Simulation summary

Within PET-OMat-S (machine-learned potential), the Vac_{Sn}[0] defect in Sn₂Ag in Fm3̄m (supercell of 24 atoms, under silver-rich conditions) is found to have a ΔE_f of 0.67 eV.